Calculated properties

wurtzite-type Al0.67Sc0.33N(0001) capacitor with Ti-terminated TiN(111) electrodes at zero bias, 8 cation planes thick, ordered alloy with zigzag chains of the rarer cation, rock-salt TiN strained to fit the film, abrupt single-domain model, with W in place of the metal of the electrode's first plane at its top interface / r²SCAN+rVV10 (remark: not checked against measurements; the electrode is strained by up to 5.6%; an electrode reconstructed; such voltages were far off in lab checks, mostly with the wrong sign) / built-in voltage (top electron barrier minus bottom, at zero displacement field): -0.10 V
amorphous InGaZnO_x (In/Ga/Zn molar ratio 3/2/1), Zn atom (bonded to 4 O; 3.11 Å from the defect) at interstitial H (charge +1; as a hydroxyl; nearest metals In at 2.6 Å, In at 2.7 Å, In at 2.7 Å, Ga at 2.8 Å and In at 3.0 Å) / HSE06 on r²SCAN geometries (remark: such values missed their lab check; a learned potential made the glass) / quadrupole coupling C_Q of ⁶⁷Zn: 18.1 MHz
aqueous cleavage of the Sn-O bond of Sn(CH3)(OH)2-OSn(OH)2CH3 (a cluster model of a tin-oxo resist) by Cl⁻, plus 3 explicit H2O, etchant conc. 1 M, route beginning with attachment of the incoming group to the metal / ωB97M-V/SMD//B3LYP-D4 (remark: this method missed its lab check; includes the metal's uptake of water; the metal may hold too few waters; forms with a further bridge, which can be much lower, were left out) / Gibbs energy of the reactant complex relative to the separated reactants (25 °C): -8.8 kJ/mol / Gibbs energy of the first transition state relative to the separated reactants (Sn-Cl forms, 25 °C): -1.7 kJ/mol / Gibbs energy of the second transition state relative to the separated reactants (Sn-O breaks, 25 °C): -0.8 kJ/mol / Gibbs energy of the product complex relative to the separated reactants (25 °C): -12.3 kJ/mol
monoclinic HfO2 in P21/c, F on O's site next to Nb on Hf's site, in its lowest form at each charge / hybrid DFT (HSE06) (remark: the supercell may bias an open shell's anisotropy; not checked against measurements) / slope of the formation energy with tensile biaxial strain in the (001) plane (charge 0): -11 meV/% / slope of the formation energy with tensile strain under uniaxial stress along [100] (charge 0): -22 meV/%
amorphous In-Ga-Zn oxide (In:Ga:Zn = 1:3:6), O atom (bonded to 1 In, 1 Ga and 1 Zn; 3.06 Å from the defect) at an O vacancy holding one H (charge +1; as H on metal; the missing O was bonded to 1 Ga and 3 Zn; nearest metals Zn at 1.7 Å, Zn at 2.1 Å, Ga at 2.7 Å, Zn at 2.7 Å and Ga at 3.5 Å) / DFT (r2SCAN) (remark: not checked against measurements; a learned potential made the glass; without the cell's charged background, about 0.2 eV higher per unit of positive charge; with the core hole its sign may differ) / initial-state O 1s binding-energy shift (relative to its element's mean in the defect-free film): -0.04 eV / initial-state O 1s binding-energy shift (relative to the same atom without the defect): 0.28 eV
amorphous HfO2 between TaN(001) electrodes with 4.8 more O per nm², H on O's site (1.9 Å into the amorphous HfO2 from the electrode's outer plane; nearest its centre are H at 0.0 Å, Ta at 1.9 Å and Hf at 2.0 Å) in a stack / PBEsol on r²SCAN geometries (remark: atoms' shifts narrowly missed their lab check; one small model of the interface; the stack has a lower, rebuilt form; includes a wider rearrangement of the stack; atoms move off their sites) / initial-state Ta 4f binding-energy shift caused by the defect (one atom 3.2 Å from the defect's centre): -0.17 eV / initial-state O 1s binding-energy shift caused by the defect (one atom 3.3 Å from the defect's centre): -0.09 eV / initial-state Ta 4f binding-energy shift caused by the defect (one atom 3.3 Å from the defect's centre): 0.03 eV / initial-state N 1s binding-energy shift caused by the defect (one atom 3.4 Å from the defect's centre): -0.11 eV
an O vacancy with added 2 H near the interface of amorphous Al2O3 on amorphous SiO2, 0.5 Å into the amorphous SiO2 from interface 1 / DFT (r2SCAN) (remark: one site in one model; not checked against measurements) / passivation reaction energy (negative if exothermic) exchanging atoms with H2 molecules (Fermi level at mid-gap of amorphous Al2O3): -0.49 eV
gaseous AsH2(NH2), name: aminoarsine / G0W0@ωB97X-D3(BJ)//ωB97X-D3(BJ) / binding energy of occupied level 1 (counted from the highest, with levels of like energy grouped): 10.1 eV / binding energy of occupied level 2 (counted from the highest, with levels of like energy grouped): 10.1 eV / binding energy of occupied level 3 (counted from the highest, with levels of like energy grouped): 13.1 eV / binding energy of occupied level 4 (counted from the highest, with levels of like energy grouped): 14.1 eV / binding energy of occupied level 5 (counted from the highest, with levels of like energy grouped): 16.8 eV
gas-phase silylation Ir(hfac)(CO)2 + SiH4 → Ir(SiH3)(CO)2 + Hhfac, Hhfac: hexafluoroacetylacetone (enol), hfac: hexafluoroacetylacetonate / PW6B95-D3(BJ)//ωB97X-D3(BJ) (remark: not checked against measurements) / transition-state enthalpy at 298 K (relative to the separated reactants, singlet path, step 2 of 2): 80.1 kJ/mol
aqueous cleavage of the Si-O bond of Si(CH3)2-O in the ring Si(CH3)2O(SiH2O)3 (a cluster model of a low-k organosilicate) by water (helped by H3PO4), microsolvated by 3 additional H2O, c(etchant) = 1 mol/L, direct path without an adduct / ωB97M-V/C-PCM//B3LYP-D4 (remark: this method missed its lab check) / Gibbs energy barrier at 25 °C (largest rise from the reactants or any minimum reached first): 112.3 kJ/mol / log10 of the Eyring rate per bond in s⁻¹ (25 °C, 1 mol/L of etchant): -6.9
TaN in P-6m2, S trapped at a vacancy of N, S next to 6 Ta and 8 N / DFT (r2SCAN) (remark: not checked against measurements; the small cell strains the interstitial, raising its energy) / binding energy of interstitial S to the vacancy (positive if they attract, without zero-point energy): 8.95 eV / binding energy of interstitial S to the vacancy (positive if they attract, with zero-point energy): 8.95 eV
α-cristobalite SiO2(101) with 4.9 Q³ silanols/nm², C atom (in C12H31GaN3; bonded to 3 H and C; C-C 1.51 Å) of reacted Ga(NEt2)3 (turned into C12H31GaN3 (with H from the slab, on O)), areal coverage of 0.61 per square nanometer / r²SCAN ΔSCF on r²SCAN+rVV10 geometries (remark: its lab check passed, but had no case like this; other products may be lower) / core-level C 1s binding energy (from the vacuum level of the adsorbate-free surface, calibrated to one measured line): 291.15 eV
cubic AlP, Ba-for-Al substitution, best-case growth conditions for incorporation, μ_Ba = -2.41 eV and μ_Al = -1.19 eV with the elemental standard states as zero / r²SCAN with HSE06 band edges (remark: not converged with the cell's size; an unsure finite-size correction; not checked against measurements) / formation energy with Fermi level at valence band top (charge +3): 3.06 eV
gaseous FeF2(CO)2, name: dicarbonyldifluoroiron / binary-encounter-Bethe (BEB) theory on G0W0 levels//ωB97X-D3(BJ) (remark: not checked against measurements) / total electron-impact ionization cross section at 70 eV: 11.0 Å² / total electron-impact ionization cross section at 100 eV: 11.7 Å² / total electron-impact ionization cross section at 200 eV: 10.7 Å² / total electron-impact ionization cross section at 500 eV: 7.09 Å² / total electron-impact ionization cross section at 1000 eV: 4.54 Å²
bare Cu(111), gain peak (mostly the C-O stretch of CO bonded to three Cu) in the infrared difference spectrum (after less before, reacting groups only, field normal to the surface, 20 cm-1 line width) of the step Mo(CO)6 → Mo(CO)5* + CO*, 0.9 nm² cell / r²SCAN+rVV10 (remark: not checked against measurements; the product may have lower forms) / infrared intensity gained (per cell, as that of one line of the same height): 30 km/mol
amorphous ternary oxide containing gallium and zinc in a mole ratio of 2 to 1, O atom (bonded to 3 Ga; 3.09 Å from the defect) at an O vacancy holding one H (charge -1; as H on metal; the missing O was bonded to 3 Ga; nearest metals Ga at 1.5 Å, Ga at 2.0 Å, Zn at 2.7 Å, Ga at 2.8 Å and Zn at 3.4 Å) / DFT (r2SCAN) (remark: such values missed their lab check; a learned potential made the glass; metals trap two of the electrons) / quadrupole coupling C_Q of ¹⁷O: 5.26 MHz / field-gradient asymmetry η: 0.42
Ni3Si in Pm-3m, Ag-for-Ni substitution, chemical-potential range limited by precipitation of the pure elements or by vacancies forming spontaneously, without other compounds as competing phases / RPBE on r²SCAN geometries (remark: not checked against measurements) / solution energy (Ni-rich, Ag from bulk Ag): 1.78 eV / solution energy (Si-rich, Ag from bulk Ag): 1.22 eV
zinc-blende GaAs in F-43m, Si on As's site next to a vacancy of As, charge +1, spin 1/2, about Cs symmetry, nucleus: As with 4 Ga at 2.45 to 2.48 Å, 2.45 Å from the atom with the most spin / hybrid DFT (HSE06) (remark: this charge is never the stable one) / quadrupole coupling eQVzz/h of ⁷⁵As: 23.9 MHz / field-gradient asymmetry η: 0.43 / net spin on the atom (in its Voronoi cell): 0.040 electrons / net s spin on the atom (in its PAW sphere): 0.002 electrons / net p spin on the atom (in its PAW sphere): 0.016 electrons / net d spin on the atom (in its PAW sphere): 0.001 electrons
wurtzite AlN with Mg on 16.7% of the cation sites and Zr on 16.7% of the cation sites, (0001) film at +1% biaxial strain, one quasi-random Al32Mg8Zr8N48 cell, uniform polarization reversal through the layered hexagonal structure / DFT (PBEsol) (remark: not checked against measurements) / switching barrier: 160.5 meV per formula unit / energy of the reversed state relative to the start, with the dopants left in place: -6.2 meV per formula unit / spontaneous polarization (half the charge switched along c): 106.5 μC/cm²
clean C54-TiSi2(001), B atom (bonded to 3 C, and to Si of the surface) of intact adsorbed BMe3, areal coverage of 0.64 per square nanometer / PBEsol ΔSCF on r²SCAN+rVV10 geometries (remark: its lab check passed, but had no case like this; the thin slab distorts; the surface is metastable, as it has a lower form; a bond of the surface opens) / core-level B 1s binding energy (from the Fermi level, calibrated to one measured line): 188.74 eV
fluorinated monoclinic HfO2(-111), with 18.3 F per nm², reaction Hf(NMe2)3* + F* → Hf vacancy + HfF(NMe2)3(g) at a top Hf atom (originally bonded to 6 F; already out on the surface, 6.3 Å from its lattice site), in a rebuilt form of the surface, 1.31 nm² cell / RPBE//r²SCAN+rVV10 (remark: not checked against measurements; the last uptake includes an O atom's return to its site; the surface has many rebuilt forms, and lower ones may exist; the surface is metastable, as it has a lower form) / desorption energy of the etch product: 0.53 eV
an O vacancy with 2 La in place of 2 Hf beside it near the interface of amorphous HfO2 on monolayer MoS2, 1.1 Å into the amorphous HfO2 from interface 1 / TASK (remark: one site in one model; the defect moves or rebonds away from this site; a nearby site is lower; a lower state of another sort isn't counted; includes a wider rearrangement of the stack; the same calculation in HSE06 missed its lab check) / transition level above valence band of monolayer MoS2 (+1/0): 0.83 eV
rhombohedral YOF in R-3m, Er-for-Y substitution / hybrid DFT (HSE06) (remark: a charge may not be stable; the carriers may be the host's own; a further charge may be stable) / lowest stable charge: -2 e
Zn solute at the fcc Ir Σ3 (112)[1-10] STGB, occupying Ir lattice sites, 5.52 solutes per nm² / DFT (r2SCAN) / shortest Zn-Ir distance: 2.65 Å / shortest Zn-Zn distance: 2.72 Å / Bader charge of the Zn solute: 0.62 e / expansion normal to the boundary, relative to the clean one: -0.06 Å